crystal, space group, case, theory, remark, result, measured
rhombohedral ordered Cd0.75Zn0.25S, "R3m, no. 160", "neutral Cd vacancy (site 1 of 3), 32-atom supercell, referenced to the pure elements", r²SCAN, -, formation energy 4.4 eV, -
monoclinic SnBiAs3S7, "Cm, no. 8", -, LDA, doubtful: it includes the strain energy of another functional's geometry, E_form -0.3 eV/atom, -
orthorhombic La2Nb25C27, "Immm, no. 71", dopants on nearby sites, PBEsol, -, mean density of states in a window of roughly ±0.4 eV centred on E_F 0.361 states/eV per atom, -
orthorhombic ZrTa2Ge6, "C222, no. 21", -, PET-MAD-S 1.6 (machine-learned potential), -, Hill-averaged shear modulus G_H 95.44 GPa; E_VRH 229.3 GPa; largest normal-mode wavenumber at the simulation cell's Brillouin-zone center 257.1 cm-1; ΔH_mix relative to ZrGe2 (P6222) and TaGe2 (P6222) 0.885 meV per atom; VRH Poisson's ratio 0.201; longitudinal acoustic velocity (polycrystalline average) 5.091 km/s, -
tetragonal Pt3Cu2, "P4/m, no. 83", "neutral Cu-on-Pt antisite (next to 4 Cu and 8 Pt), 30-atom simulation cell", r²SCAN, -, mean density of states in a window of roughly ±0.4 eV centred on E_F 0.882 states/eV per atom, -
RuIn3, -, "thin film exposing the (100) face, ~7 Å thick, outermost In replaced by Cd", r²SCAN, -, E_vac − E_F 3.8 eV, -
cubic magnesium hexafluorotitanate, "Fm-3m, no. 225", -, HSE06, -, calculated width of the largest electronic gap close to E_F 6.862 eV; calculated E_gap (HOMO-LUMO) 6.862 eV, -
corundum-type Ti2O3, R-3c, "Y substituting for Ti, 1 in 16", PBEsol, -, substitution energy E_sub -0.5 eV, -
orthorhombic silicon diselenide, "Ibam, no. 72", "substitutional Li on the Si site, substitution level 1/12", r2SCAN+rVV10, -, calculated width of the largest electronic gap close to E_F 1.625 eV; calculated E_gap (HOMO-LUMO) 0.043 eV, undoped SiSe2 (phase not stated): band gap 2.4 eV
MgPbSSe, P-6m2, "neutral S-on-Se antisite, 32-atom cell, from the pure elements", r2SCAN+rVV10, -, formation energy -0.3 eV, -
TaRhCoZn, F-43m, "(110) surface, 6.4 Å film", HSE06, -, calculated E_gap 0.0 eV, -
tetragonal MnPd4, "I4/m, no. 87", -, r²SCAN, not the ground state, a 6.158 Å; cell length c 3.945 Å; volumetric mass density 10.67 g/cm3; mean nearest-neighbour distance 2.743 Å; shortest interatomic contact 2.743 Å, -
monoclinic Ca2Au9Sn, "C2/m, no. 12", "substitutional Cd on the Au site (6-fold site), substitution level 1/27", OFR2, "doubtful: the cells may differ in a second way, such as a distortion that only some of them made, so their differences needn't come from the stated change", mean density of states in a window of roughly ±0.4 eV centred on E_F 0.357 states/eV per atom, -
orthorhombic ordered Sn0.25Ge0.75, "Cmcm, no. 63", -, PBEsol+D3(BJ), -, mean density of states in a window of roughly ±0.2 eV centred on E_F 0.045 states/eV per atom, -
rhombohedral TaW2Mo2 (0001), "R-3m, no. 166", slab thickness = 13.7 Å, r²SCAN, -, E_vac − E_F 4.0 eV, -
hexagonal SnZnSe2, "P63mc, no. 186", "nanosheet, 1-layer", r²SCAN, doubtful: it includes the strain energy of another functional's geometry, E_form -0.5 eV/atom, -
rhombohedral Ag2Cu2In (11-20), "R-3m, no. 166", slab thickness = 10.1 Å, HSE06, -, mean density of states in a window of roughly ±0.2 eV centred on E_F 0.316 states/eV per atom, -
tetragonal BeCdSe2 (110), "I-42d, no. 122", slab thickness = 6.0 Å, HLE16, -, electron affinity χ 4.3 eV, -
monoclinic VWBC, "Pm, no. 6", -, vdW-DF-cx, doubtful: it includes the strain energy of another functional's geometry, ΔH_mix relative to VWB2 (Amm2) and VWC2 (Amm2) 239.0 meV per atom, -
Sr2CuO2ClI, I4mm, "(100) surface, 4.0 Å film", BEEF-vdW, doubtful: it includes the strain energy of another functional's geometry, surface formation energy 0.6 J/m², -
tetragonal silver tetrabromomercurate (101), "I-42m, no. 121", slab thickness = 10.7 Å, HISS, -, calculated minimum direct energy gap 3.227 eV, -
rhombohedral Y8CTe3S3, "R-3m, no. 166", "substitutional Se on the S site, substitution level 1/6", r2SCAN+SOC, doubtful: it includes the strain energy of another functional's geometry, substitution energy E_sub 0.6 eV, -
orthorhombic CuPd5AuSn, "Amm2, no. 38", -, r²SCAN, -, volumetric mass density 12.23 g/cm3; mean nearest-neighbour distance 2.714 Å; a 4.589 Å; lattice parameter b 5.705 Å; cell length c 9.454 Å; avg. distance from Cu to its 12 NNs 2.799 Å, -
CaPt2GaSi, P4/nmm, "(100) surface, 4.1 Å film", rev-vdW-DF2, doubtful: it includes the strain energy of another functional's geometry, surface formation energy 1.2 J/m², -